{"formula": "ordered Hf0.5Zr0.5O2", "sg": "Pc, no. 7", "case": "oxygen-site vacancy paired with tantalum at the hafnium position, polar orthorhombic phase, Hf and Zr in alternate (001) planes, charge 0, spin 1/2, on the O site with 2 Hf and 2 Zr at a mean 2.19 Å, about C1 symmetry, nucleus: O with 2 Hf at 2.03 to 2.13 Å and 1 Zr at 2.16 Å, 3.5 Å from the atom with the most spin", "xc": "HSE", "¹⁷O A-tensor eigenvalue of smallest magnitude [MHz]": -2.60, "intermediate-magnitude principal value of the ¹⁷O hyperfine tensor [MHz]": -2.76, "principal component of A(¹⁷O) with the largest absolute value [MHz]": -7.26, "A_iso^core(¹⁷O) [MHz]": 1.04}
{"formula": "hafnon (HfSiO4)", "case": "hydrogen interstitial paired with fluorine at the oxygen position, charge -1, spin 1/2, about C1 symmetry, nucleus: O with 1 Si at 1.67 Å and 2 Hf at 2.09 to 2.14 Å, 4.73 Å from the atom with the most spin", "xc": "HSE", "remark": "this charge is never the stable one", "¹⁷O A-tensor eigenvalue of smallest magnitude [MHz]": -7.59, "intermediate-magnitude principal value of the ¹⁷O hyperfine tensor [MHz]": -7.69, "principal component of A(¹⁷O) with the largest absolute value [MHz]": -10.4, "A_iso^core(¹⁷O) [MHz]": 0.50}
{"formula": "corundum (Al2O3)", "case": "yttrium at the aluminum position paired with carbon at the oxygen position, charge +3, spin 1/2, about C1 symmetry, nucleus: O with 3 Al at 1.81 to 1.92 Å and 1 Y at 2.48 Å, 2.6 Å from the atom with the most spin", "xc": "HSE", "¹⁷O A-tensor eigenvalue of smallest magnitude [MHz]": -3.82, "intermediate-magnitude principal value of the ¹⁷O hyperfine tensor [MHz]": -4.13, "principal component of A(¹⁷O) with the largest absolute value [MHz]": -15.3, "A_iso^core(¹⁷O) [MHz]": 2.60}
{"formula": "rocksalt MgO", "case": "scandium at the magnesium position paired with lithium at the magnesium position, charge +1, spin 1/2, about Cs symmetry, nucleus: O with 5 Mg at 2.06 to 2.11 Å and 1 Li at 2.07 Å, 2.99 Å from the atom with the most spin, mean of 2 alike", "xc": "HSE", "remark": "HSE06, which gave the structure, may spread the hole too far", "¹⁷O A-tensor eigenvalue of smallest magnitude [MHz]": 4.96, "intermediate-magnitude principal value of the ¹⁷O hyperfine tensor [MHz]": 4.97, "principal component of A(¹⁷O) with the largest absolute value [MHz]": -23.8, "A_iso^core(¹⁷O) [MHz]": 8.00}
{"formula": "beta-Ga2O3", "sg": "C2/m", "case": "Ca on Ga's site next to N on O's site, charge +3, spin 1/2, on the O site with 3 Ga at a mean 1.91 Å and the Ga site with 6 O at a mean 2.00 Å, about C1 symmetry, nucleus: O with 1 N at 1.33 Å and 1 Ga at 2.02 Å, 1.33 Å from the atom with the most spin", "xc": "HSE", "¹⁷O A-tensor eigenvalue of smallest magnitude [MHz]": 11.3, "intermediate-magnitude principal value of the ¹⁷O hyperfine tensor [MHz]": 13.8, "principal component of A(¹⁷O) with the largest absolute value [MHz]": -75.7, "A_iso^core(¹⁷O) [MHz]": 22.3}
{"formula": "m-ZrO2", "case": "lanthanum at the zirconium position paired with germanium at the zirconium position, charge 0, spin 1/2, about C1 symmetry, nucleus: O with 1 Ge at 1.87 Å, 1 O at 2.15 Å, 1 Zr at 2.17 Å and 1 La at 2.52 Å, 2.15 Å from the atom with the most spin", "xc": "HSE", "remark": "a lower, rearranged state exists", "¹⁷O A-tensor eigenvalue of smallest magnitude [MHz]": 3.47, "intermediate-magnitude principal value of the ¹⁷O hyperfine tensor [MHz]": 4.48, "principal component of A(¹⁷O) with the largest absolute value [MHz]": -197, "A_iso^core(¹⁷O) [MHz]": 57.8}
{"formula": "cubic Y2O3", "sg": "Ia-3", "case": "interstitial O next to interstitial O, charge -1, spin 1/2, about C1 symmetry, nucleus: O with 1 O at 2.22 Å and 4 Y at 2.26 to 2.36 Å, 2.22 Å from the atom with the most spin", "xc": "HSE", "remark": "this charge is never the stable one", "¹⁷O A-tensor eigenvalue of smallest magnitude [MHz]": -10.9, "intermediate-magnitude principal value of the ¹⁷O hyperfine tensor [MHz]": -11.6, "principal component of A(¹⁷O) with the largest absolute value [MHz]": -191, "A_iso^core(¹⁷O) [MHz]": 51.5}
{"formula": "monoclinic HfO2", "sg": "P2_1/c, no. 14", "case": "palladium at the hafnium position, charge -3, spin 1/2, about C1 symmetry, nucleus: O with 3 Hf at 2.11 to 2.16 Å and 1 Pd at 2.26 Å, 2.26 Å from the atom with the most spin", "xc": "HSE", "¹⁷O A-tensor eigenvalue of smallest magnitude [MHz]": -42.3, "intermediate-magnitude principal value of the ¹⁷O hyperfine tensor [MHz]": -42.7, "principal component of A(¹⁷O) with the largest absolute value [MHz]": -78.2, "A_iso^core(¹⁷O) [MHz]": 9.04}